According to MS2, tetragonal Zr$_{3}$SnO$_{8}$ in I$\bar{4}$2m (remark: doubtful: it includes the strain energy of another functional's geometry) has an energy of mixing from ZrO2 and SnO2 in the P42/nmc structure of -9.942 meV/atom.

According to LDA, tetragonal ZrSnO$_{4}$ in I4$_{1}$/a (remark: doubtful: it includes the strain energy of another functional's geometry) has an energy of mixing from ZrO2 and SnO2 in the P42/nmc structure of -17.34 meV/atom.